Relaxed structures from a DFT study of AlHMe2 adsorbed on Si(111), with one H on each top Si atom

They can include metastable forms and reference structures, such as a clean host or a free molecule. Learned potentials proposed many of the starting structures, and made any amorphous part.

A slab (AlC2H25Si54), relaxed in r2SCAN+rVV10 with the first 27 atoms held:
82
Lattice="11.531 0 0 -5.7655 9.9862 0 0 0 31" pbc="T T F"
H 1.922 1.11 5
H 5.766 1.11 5
H 9.609 1.11 5
H 0 4.438 5
H 3.844 4.438 5
H 7.687 4.438 5
H -1.922 7.767 5
H 1.922 7.767 5
H 5.766 7.767 5
Si 1.922 1.11 6.496
Si 5.766 1.11 6.496
Si 9.609 1.11 6.496
Si 0 4.438 6.496
Si 3.844 4.438 6.496
Si 7.687 4.438 6.496
Si -1.922 7.767 6.496
Si 1.922 7.767 6.496
Si 5.766 7.767 6.496
Si 0 0 7.28
Si 3.844 0 7.28
Si 7.687 0 7.28
Si -1.922 3.329 7.28
Si 1.922 3.329 7.28
Si 5.766 3.329 7.28
Si -3.844 6.657 7.28
Si 0 6.657 7.28
Si 3.844 6.657 7.28
Si 0 0.008 9.63
Si 3.844 0.003 9.629
Si 7.688 0 9.627
Si -1.915 3.324 9.63
Si 1.922 3.329 9.641
Si 5.763 3.322 9.631
Si -3.843 6.657 9.613
Si 0.003 6.656 9.629
Si 3.837 6.658 9.631
Si 0.005 2.221 10.447
Si 3.842 2.217 10.442
Si 7.691 2.219 10.412
Si -1.926 5.548 10.394
Si 1.92 5.546 10.443
Si 5.768 5.548 10.388
Si -3.845 8.872 10.394
Si 0 8.876 10.41
Si 3.846 8.879 10.412
Si -1.925 5.55 12.732
Si 5.781 5.555 12.729
Si -3.843 8.871 12.732
Si 0.009 2.223 12.813
Si 3.841 2.192 12.812
Si 7.694 2.219 12.761
Si 1.898 5.558 12.812
Si -0.004 8.873 12.758
Si 3.848 8.881 12.76
Si 5.787 1.099 13.535
Si 9.61 1.108 13.538
Si 3.858 4.444 13.473
Si 7.69 4.441 13.51
Si -1.929 7.762 13.509
Si 1.925 7.789 13.535
Si 5.771 7.766 13.51
Si 1.917 1.073 13.565
Si -0.034 4.45 13.564
H 1.923 0.903 15.044
H 5.823 1.077 15.028
H 9.586 1.093 15.033
H -0.177 4.537 15.043
H 7.682 4.458 15.006
H 4.093 4.578 14.98
H -1.937 7.757 15.005
H 1.924 7.831 15.027
H 5.781 7.75 15.006
H 1.892 3.305 15.253
Al 2.91 3.91 16.335
H 4.227 1.706 16.666
H 1.594 6.114 16.665
C 4.154 2.663 17.188
C 2.432 5.619 17.16
H 3.265 6.327 17.181
H 5.166 3.068 17.277
H 3.815 2.449 18.207
H 2.14 5.453 18.203

A slab (AlC2H25Si54), relaxed in r2SCAN+rVV10 with the first 27 atoms held:
82
Lattice="11.531 0 0 -5.7655 9.9862 0 0 0 31" pbc="T T F"
H 1.922 1.11 5
H 5.766 1.11 5
H 9.609 1.11 5
H 0 4.438 5
H 3.844 4.438 5
H 7.687 4.438 5
H -1.922 7.767 5
H 1.922 7.767 5
H 5.766 7.767 5
Si 1.922 1.11 6.496
Si 5.766 1.11 6.496
Si 9.609 1.11 6.496
Si 0 4.438 6.496
Si 3.844 4.438 6.496
Si 7.687 4.438 6.496
Si -1.922 7.767 6.496
Si 1.922 7.767 6.496
Si 5.766 7.767 6.496
Si 0 0 7.28
Si 3.844 0 7.28
Si 7.687 0 7.28
Si -1.922 3.329 7.28
Si 1.922 3.329 7.28
Si 5.766 3.329 7.28
Si -3.844 6.657 7.28
Si 0 6.657 7.28
Si 3.844 6.657 7.28
Si 0 0.007 9.63
Si 3.844 0.003 9.629
Si 7.688 0 9.627
Si -1.915 3.324 9.63
Si 1.922 3.328 9.641
Si 5.763 3.322 9.631
Si -3.843 6.657 9.613
Si 0.003 6.655 9.629
Si 3.837 6.657 9.631
Si 0.005 2.221 10.447
Si 3.842 2.217 10.442
Si 7.691 2.219 10.412
Si -1.926 5.548 10.394
Si 1.92 5.546 10.442
Si 5.768 5.548 10.388
Si -3.844 8.871 10.394
Si 0 8.876 10.411
Si 3.846 8.879 10.412
Si -1.925 5.549 12.733
Si 5.781 5.555 12.729
Si -3.843 8.871 12.732
Si 0.009 2.223 12.813
Si 3.842 2.191 12.812
Si 7.695 2.219 12.761
Si 1.898 5.557 12.812
Si -0.003 8.873 12.758
Si 3.848 8.88 12.761
Si 5.788 1.099 13.535
Si 9.61 1.108 13.538
Si 3.858 4.444 13.473
Si 7.691 4.441 13.51
Si -1.928 7.761 13.509
Si 1.925 7.788 13.535
Si 5.771 7.765 13.51
Si 1.917 1.072 13.565
Si -0.033 4.449 13.564
H 1.922 0.903 15.044
H 5.824 1.077 15.028
H 9.586 1.093 15.033
H -0.175 4.538 15.044
H 7.683 4.457 15.006
H 4.093 4.579 14.98
H 5.781 7.75 15.006
H -1.937 7.757 15.005
H 1.926 7.829 15.028
H 1.892 3.304 15.252
Al 2.918 3.895 16.335
H 4.19 1.666 16.669
H 1.63 6.114 16.67
C 4.159 2.634 17.173
H 5.183 3.014 17.218
C 2.451 5.601 17.174
H 3.295 6.295 17.219
H 3.85 2.451 18.208
H 2.137 5.426 18.208

A slab (AlC2H25Si54), relaxed in r2SCAN+rVV10 with the first 27 atoms held:
82
Lattice="11.531 0 0 -5.7655 9.9862 0 0 0 31" pbc="T T F"
H 1.922 1.11 5
H 5.766 1.11 5
H 9.609 1.11 5
H 0 4.438 5
H 3.844 4.438 5
H 7.687 4.438 5
H -1.922 7.767 5
H 1.922 7.767 5
H 5.766 7.767 5
Si 1.922 1.11 6.496
Si 5.766 1.11 6.496
Si 9.609 1.11 6.496
Si 0 4.438 6.496
Si 3.844 4.438 6.496
Si 7.687 4.438 6.496
Si -1.922 7.767 6.496
Si 1.922 7.767 6.496
Si 5.766 7.767 6.496
Si 0 0 7.28
Si 3.844 0 7.28
Si 7.687 0 7.28
Si -1.922 3.329 7.28
Si 1.922 3.329 7.28
Si 5.766 3.329 7.28
Si -3.844 6.657 7.28
Si 0 6.657 7.28
Si 3.844 6.657 7.28
Si 0 0.008 9.63
Si 3.844 0.003 9.629
Si 7.688 0 9.627
Si -1.914 3.324 9.63
Si 1.922 3.329 9.641
Si 5.763 3.322 9.631
Si -3.843 6.657 9.613
Si 0.003 6.655 9.629
Si 3.837 6.657 9.631
Si 0.005 2.221 10.447
Si 3.842 2.217 10.443
Si 7.692 2.219 10.412
Si -1.926 5.548 10.394
Si 1.921 5.546 10.443
Si 5.768 5.548 10.388
Si -3.844 8.871 10.394
Si 0.001 8.876 10.411
Si 3.846 8.879 10.412
Si -1.925 5.55 12.733
Si 5.781 5.555 12.729
Si -3.843 8.871 12.732
Si 0.009 2.223 12.813
Si 3.842 2.192 12.812
Si 7.695 2.219 12.761
Si 1.899 5.557 12.812
Si -0.003 8.873 12.758
Si 3.848 8.88 12.761
Si 5.788 1.099 13.535
Si 9.61 1.108 13.538
Si 3.858 4.444 13.473
Si 7.691 4.441 13.51
Si -1.928 7.762 13.509
Si 1.925 7.788 13.535
Si 5.771 7.765 13.51
Si 1.917 1.073 13.565
Si -0.033 4.45 13.564
H 1.922 0.903 15.044
H 5.824 1.077 15.028
H 9.586 1.093 15.033
H -0.176 4.537 15.044
H 7.683 4.457 15.006
H 4.094 4.579 14.98
H 5.782 7.75 15.006
H -1.937 7.757 15.005
H 1.925 7.829 15.028
H 1.892 3.308 15.253
Al 2.921 3.893 16.336
H 4.187 1.659 16.662
H 1.649 6.122 16.674
C 4.16 2.627 17.167
H 5.186 3.004 17.21
C 2.461 5.597 17.181
H 3.311 6.283 17.24
H 3.854 2.443 18.203
H 2.135 5.419 18.211

A slab (AlC2H25Si54), relaxed in r2SCAN+rVV10 with the first 27 atoms held:
82
Lattice="11.531 0 0 -5.7655 9.9862 0 0 0 31" pbc="T T F"
H 1.922 1.11 5
H 5.766 1.11 5
H 9.609 1.11 5
H 0 4.438 5
H 3.844 4.438 5
H 7.687 4.438 5
H -1.922 7.767 5
H 1.922 7.767 5
H 5.766 7.767 5
Si 1.922 1.11 6.496
Si 5.766 1.11 6.496
Si 9.609 1.11 6.496
Si 0 4.438 6.496
Si 3.844 4.438 6.496
Si 7.687 4.438 6.496
Si -1.922 7.767 6.496
Si 1.922 7.767 6.496
Si 5.766 7.767 6.496
Si 0 0 7.28
Si 3.844 0 7.28
Si 7.687 0 7.28
Si -1.922 3.329 7.28
Si 1.922 3.329 7.28
Si 5.766 3.329 7.28
Si -3.844 6.657 7.28
Si 0 6.657 7.28
Si 3.844 6.657 7.28
Si -0.001 0.001 9.629
Si 3.85 0 9.624
Si 7.687 0.002 9.628
Si -1.922 3.329 9.629
Si 1.922 3.329 9.628
Si 5.764 3.331 9.631
Si 0 6.656 9.629
Si 3.844 6.656 9.633
Si 7.686 6.653 9.631
Si 0.001 2.22 10.416
Si 3.844 2.216 10.41
Si 7.687 2.221 10.415
Si -1.922 5.547 10.419
Si 1.922 5.547 10.418
Si 5.764 5.548 10.433
Si -3.838 8.877 10.4
Si 0.003 8.874 10.415
Si 3.842 8.877 10.416
Si -3.822 8.885 12.746
Si 0 2.221 12.766
Si 3.844 2.213 12.757
Si 7.683 2.221 12.766
Si -1.922 5.546 12.771
Si 1.922 5.543 12.769
Si 5.758 5.528 12.796
Si 0.005 8.876 12.765
Si 3.827 8.889 12.771
Si 1.922 1.109 13.526
Si 5.765 1.107 13.529
Si 9.608 1.121 13.534
Si 0 4.437 13.534
Si 3.829 4.419 13.545
Si 7.693 4.434 13.545
Si -1.914 7.765 13.53
Si 1.919 7.759 13.54
Si 5.772 7.778 13.455
H 1.925 1.094 15.022
H 5.762 1.109 15.024
H 9.604 1.13 15.027
H 0.001 4.435 15.029
H 3.807 4.379 15.033
H 7.699 4.418 15.039
H -1.916 7.779 15.023
H 1.914 7.762 15.034
H 5.84 7.896 14.963
H 4.717 6.058 16.504
H -3.582 6.496 16.69
H 3.584 9.109 16.702
Al 5.524 7.397 16.834
H -3.57 8.209 17.125
H 5.095 9.93 17.111
C -4.101 7.264 17.27
C 4.514 9.018 17.269
H -3.979 6.993 18.325
H 4.232 9.005 18.328
